Calculated properties

According to r2SCAN, the Zr8Au (100) surface [I4/mmm, No. 139] (4.8 Å film) has a density of states within about 0.2 eV of the Fermi level of 1.603 states/eV per atom.
According to r2SCAN+SOC, the LaZn4 (100) surface [Cmcm, No. 63] (12.5 Å film) (remark: doubtful) has a density of states within about 0.2 eV of the Fermi level of 0.594 states/eV per atom.
At the OFR2 level, AuIn [P6_3/mmc, No. 194] shows a density of states within about 0.2 eV of the Fermi level of 0.424 states/eV per atom and a mean Fermi velocity of 10.24 10⁵ m/s.
According to HISS, the (101) surface of Nb4WSi3 [I4/mcm] (9.0 Å film) has a density of states within about 0.2 eV of the Fermi level of 0.322 states/eV per atom.
At the r2SCAN+D3(BJ)+SOC level, the La3ZnIn2 (10-10) surface [P-3m1, No. 164] (4.7 Å film) shows a density of states within about 0.2 eV of the Fermi level of 0.966 states/eV per atom.
According to HSE12s, the Co2WSi2 (100) surface [I4/mmm, No. 139] (5.3 Å film) has a density of states within about 0.2 eV of the Fermi level of 0.425 states/eV per atom.
According to PBEsol, the MnRu3 (100) surface [Pmmn, No. 59] (8.3 Å film) has a density of states within about 0.2 eV of the Fermi level of 1.137 states/eV per atom, a spin polarisation near the Fermi level of -4.37 % and a largest spin moment on one atom of 2.602 μB.
According to HSE06, MgSn5 [P-62m, No. 189] has a density of states within about 0.2 eV of the Fermi level of 0.458 states/eV per atom.